Simulation summary

We ran r2SCAN + T-matrix and Boltzmann transport on B on the As site in cubic aluminium arsenide (neutral charge state, spin moment 2 μB, defect density 1×10²⁰ cm⁻³) (remark: this method missed its lab check; leaves out scattering by the defect's spin or reorientation; rough, as its electronic state depends on the k-points; sensitive to a small gap between the defect's levels) and found that its decrease in the lattice contribution to the thermal conductivity at 300 K is 80 % and its Δ(1/κ) at 300 K is 39 m K/kW. When a F interstitial defect in corundum-type gallium sesquioxide (defects of charge -1 at 1×10²⁰ cm⁻³, no scattering by free electrons or holes, mean over crystal directions) is calculated with r2SCAN + T-matrix and Boltzmann transport (remark: this method missed its lab check on dopants that give free carriers; the defect's scattering is probably a little low), the decrease in the lattice contribution to the thermal conductivity at 300 K is 7.0 % and the Δ(1/κ) at 300 K is 4.6 m K/kW. When Na on the Ga site in zincblende gallium(III) antimonide (F-43m) (charge state -2, off-site Na (interstitial–vacancy-like), free-carrier scattering neglected, defect concentration 1×10²⁰ cm⁻³) is calculated with PBEsol (partly with r2SCAN force constants) + T-matrix and Boltzmann transport (remark: the same calculation in r2SCAN missed its lab check on dopants that give free carriers; the defect's scattering is probably a little low; from a small supercell, whose images affect the defect strongly; the host's gap nearly or wholly closes in this functional), the decrease in the lattice contribution to the thermal conductivity at 300 K is 68 % and the Δ(1/κ) at 300 K is 71 m K/kW. When an As interstitial defect in wurtzite aluminium nitride (P6_3mc) (uncharged, 1 unpaired spin per defect, 1×10^20 defects per cm³, mean over directions) is calculated with HSE06 (partly with r2SCAN force constants) + T-matrix and Boltzmann transport (remark: the same calculation in r2SCAN missed its lab check; leaves out scattering by the defect's spin or reorientation), the decrease in the lattice contribution to the thermal conductivity at 300 K is 71 % and the Δ(1/κ) at 300 K is 7.0 m K/kW.